AgC2S2O6F6 in P-1 / r2SCAN+rVV10 / calculated bandgap in the monolayer limit: 0.80 eV / calculated Eg,dir (monolayer): 0.83 eV
NaH2PO2 in C2/m, No. 12 / DFT-HSE06 / calculated bandgap in the monolayer limit: 6.59 eV
SrTe2F10 in C2/c / DFT-HSE06 / calculated bandgap in the monolayer limit: 6.93 eV
C7H4BClF3KO in P21/c / r2SCAN+rVV10 / calculated bandgap in the monolayer limit: 3.02 eV / calculated Eg,dir (monolayer): 3.03 eV
LiUI4 in C2/m, No. 12 / DFT-HSE06 / calculated bandgap in the monolayer limit: 2.25 eV
Na2MoCl6 in R-3 / DFT-HSE06 / calculated bandgap in the monolayer limit: 1.55 eV
KLiPbO2 in C2/m, No. 12 / DFT-HSE06 / calculated bandgap in the monolayer limit: 3.70 eV
hafnium trisulfide in P2_1/m, No. 11 / DFT-HSE06 / calculated bandgap in the monolayer limit: 2.00 eV
NbTe2 in P63/mmc / r2SCAN+rVV10 / calculated bandgap in the monolayer limit: 0.09 eV / calculated smallest vertical gap between same-spin bands of the free-standing layer: 0.69 eV / calculated Eg (monolayer, with SOC): 0.00 eV
SbAsO3 in P2_1/c, No. 14 / DFT-HSE06 / calculated bandgap in the monolayer limit: 5.21 eV
AuAlTe2 in Cc, No. 9 / DFT-HSE06 / calculated bandgap in the monolayer limit: 2.39 eV
ScPSe2S2 in P-1, No. 2 / r2SCAN+rVV10 / calculated bandgap in the monolayer limit: 1.78 eV / calculated Eg,dir (monolayer): 1.91 eV
UBrClF in R3m, No. 160 / r2SCAN+rVV10 / calculated bandgap in the monolayer limit: 1.52 eV / calculated Eg,dir (monolayer): 1.52 eV / calculated Eg (monolayer, with SOC): 1.39 eV
AgC3N2H6S in P-1, No. 2 / DFT-HSE06 / calculated bandgap in the monolayer limit: 4.34 eV
AsP5 in Cm, No. 8 / DFT-HSE06 / calculated bandgap in the monolayer limit: 1.58 eV
Ni3(PO4)2·8H2O in C2/m / DFT-HSE06 / calculated bandgap in the monolayer limit: 4.69 eV
Tl2GeO3 in Cmc2_1, No. 36 / DFT-HSE06 / calculated bandgap in the monolayer limit: 3.61 eV
KOsOCl4 in C2/m, No. 12 / r2SCAN+rVV10 / calculated bandgap in the monolayer limit: 0.55 eV / calculated Eg,dir (monolayer): 0.59 eV / calculated Eg (monolayer, with SOC): 0.53 eV
PbSb2Po4 in R-3m, No. 166 / DFT-HSE06 / calculated bandgap in the monolayer limit: 0.54 eV
ZrGeTe3Se in Cmc2_1, No. 36 / DFT-HSE06 / calculated bandgap in the monolayer limit: 1.33 eV
Pb2MgI6 in C2/m, No. 12 / r2SCAN+rVV10 / calculated bandgap in the monolayer limit: 3.05 eV / calculated Eg,dir (monolayer): 3.42 eV / calculated Eg (monolayer, with SOC): 2.27 eV
LaCuPI in R-3m / DFT-HSE06 / calculated bandgap in the monolayer limit: 1.51 eV
Cd2MnBr6 in P-31m, No. 162 / DFT-HSE06 / calculated bandgap in the monolayer limit: 4.30 eV
C30H34Co2N4O8 in P-1, No. 2 / r2SCAN+rVV10 / calculated bandgap in the monolayer limit: 1.68 eV / calculated smallest vertical gap between same-spin bands of the free-standing layer: 1.68 eV
Pu3TeBr7 in P3m1, No. 156 / DFT-HSE06 / calculated bandgap in the monolayer limit: 2.76 eV
C20H20MnN2O8 in P-1, No. 2 / r2SCAN+rVV10 / calculated bandgap in the monolayer limit: 0.74 eV / calculated smallest vertical gap between same-spin bands of the free-standing layer: 0.81 eV
Ge3As2Te6 in R-3m, No. 166 / r2SCAN+rVV10 / calculated bandgap in the monolayer limit: 0.29 eV / calculated Eg,dir (monolayer): 0.41 eV / calculated Eg (monolayer, with SOC): 0.18 eV
Ba7SrPd3 in Cm, No. 8 / r2SCAN+rVV10 / calculated bandgap in the monolayer limit: 0.00 eV
MgHF3 in P2_1/m, No. 11 / DFT-HSE06 / calculated bandgap in the monolayer limit: 9.84 eV
Mn3TiO8 in R-3m / DFT-HSE06 / calculated bandgap in the monolayer limit: 3.58 eV
Na2CeI6 in R-3, No. 148 / DFT-HSE06 / calculated bandgap in the monolayer limit: 2.06 eV
PtTe5 in Cmmm, No. 65 / r2SCAN+rVV10 / calculated bandgap in the monolayer limit: 0.00 eV